Simulation summary

| compound | system | functional | remark | binding energy to the surface (negative if bound) [eV] |
|---|---|---|---|---|
| AlMe adsorbed on α-cristobalite SiO2(101) with 4.9 single silanols per nm² | coverage 0.61 per nm², intact | r²SCAN+rVV10 | this method missed its lab check | -0.89 |